## ZrAuGe2 in P4/mmm, Li at the Au position (Li_{Au}), 1 in every 8 substituted
PBEsol results
density of states within about 0.4 eV of the Fermi energy: 0.430 states/eV per atom

## TaMoCN in P-3m1, P at the C position (P_{C}), 1 in every 8 substituted
HSE06 results
density of states within about 0.4 eV of the Fermi energy: 0.248 states/eV per atom

## Ni5Cu2Ga in I4/mmm, neutral Ni vacancy (V_{Ni}) (next to 4 Ga and 8 Ni), 32-atom host supercell
r2SCAN results
density of states within about 0.4 eV of the Fermi energy: 0.824 states/eV per atom
spin polarization around the Fermi energy: -38.42 %
total spin moment per cell: 5.371 μB
largest local spin magnetic moment μ_spin: 0.548 μB

## MnFe3PtPd in Pmm2, (110) face, 4.3-Å-thick slab
r2SCAN results
net magnetization: 2.38 μB/atom